DFT results

Formula & Case & Functional & Remark & Result \\
\hline
monoclinic hafnium dioxide & (Al$_{Hf}$ + W$_{Hf}$) complex, charge -1, spin 1, about C1 symmetry, nucleus: Hf with 7 O at 2.03 to 2.26 Å, 3.57 Å from the atom with the most spin & HSE06 & hardly checked against measurements for such a metal; the isotropic part lacks core polarization & principal ¹⁷⁷Hf hyperfine value (smallest in size) 4.90 MHz; principal ¹⁷⁷Hf hyperfine value (middle in size) 5.35 MHz; principal ¹⁷⁷Hf hyperfine value (largest in size) 5.96 MHz \\
Si0.5Ge0.5(100)-(2×1), with one F on each dimer atom & etch step (*Si)SiF3 + F(g) → *Si• + SiF4(g) (F• breaking the last Si-Si back bond; once the site has reacted with 2 F2), at a site where one Si atom starts bonded to F at 1.56, F at 1.58, F at 1.59, Si at 2.34 Å, 1.22 nm² cell & r²SCAN+rVV10 & not checked against measurements; its electronic state is in doubt; one random arrangement of the alloy & reaction energy (from the separated reactants to the adsorbed products, before desorption) -4.75 eV; desorption energy of the gaseous product 0.55 eV \\
bond-breaking step N$_{2}$H$_{4}$* → NH$_{2}$NH* + hydrogen adatom on molybdenum (110) with a preadsorbed CO density of 7.1 nm⁻² & supercell area of 1.12 nm² & harmonic transition-state theory on RPBE//rev-vdW-DF2 & any barrier to entering the layer is left out & log10 of the reaction probability per collision from the gas (300 °C, if the layer doesn't block it) -1.0 \\
van der Waals bilayer of monolayer H-MoTe$_{2}$ on polar monolayer Ga$_{2}$Te$_{3}$ in the α-In$_{2}$Se$_{3}$ structure & 2×2 on √3×√3 cells, rotated by 30°, the polar layer strained to fit, the polar layer's dipole towards H-MoTe2, which lies on its fourfold side & rev-vdW-DF2 & not checked against measurements; rough, as the gap is nearly or fully closed & valence band offset (H-MoTe2's edge minus the polar layer's) -0.637 eV; valence band edge of H-MoTe2 relative to the vacuum below the polar layer -5.783 eV; conduction band offset (H-MoTe2's edge minus the polar layer's) 0.459 eV; conduction band edge of H-MoTe2 relative to the vacuum below the polar layer -4.636 eV \\
Ru(0001), with a quarter layer of O in hcp hollows (2×2) & O atom (in C13H17HfO; bonded to C and Hf) of reacted Hf(MeCp)2Me(OMe) (split into C13H17HfO (on O) and CH3 (on Ru)), coverage 0.57 per nm² & r²SCAN on r²SCAN+rVV10 geometries & other products may be lower & Bader charge of O (ground state) -1.22 e; Bader charge of O (with the core hole, counting its charge) -0.73 e; adsorbate's gain of Bader electrons with the core hole (which overstates the charge transfer) 0.40 \\
sigma-5 (210)[001] symmetric tilt grain boundary in fcc Rh with Cr impurity & one solute per 0.81 nm² of boundary area & r²SCAN & not checked against measurements; the host has moments that may be an artifact & free-surface segregation energy from a substitutional site in bulk Rh (negative if bound) (solute at its most stable site on either fracture surface) -0.20 eV \\
F-substituted AlN(0001) (2.0 N per nm² → 3 F each, F/Al_top = 3/4) & 1.00 nm² supercell & HSE06//r²SCAN+rVV10 & a rebuilt layer, which a real surface needn't reach; the polar slab has an unscreened field & shift of the vacuum level from the unmodified surface (against the potential deep in the slab) -0.42 eV \\
hydroxylated monoclinic ZrO$_{2}$(001) with 7.5 bridging OH per nm² & etch step *Zr + *OH + HI(g) → *Zr-I + H2O(g) (HI turning OH into H2O), cell area 1.07 nm² & transition-state theory on r²SCAN+rVV10 & not checked against measurements; a barrierless path may exist; the products lie above the transition state & log10 of the rate of crossing the barrier in s⁻¹ (from the gas at 1 Torr, per free site, 600 °C) 4.3; log10 of the rate constant of crossing the barrier in s⁻¹ (from the adsorbed state, 25 °C) 10.6; log10 of the rate constant of crossing the barrier in s⁻¹ (from the adsorbed state, 250 °C) 11.1; log10 of the rate constant of crossing the barrier in s⁻¹ (from the adsorbed state, 600 °C) 11.3 \\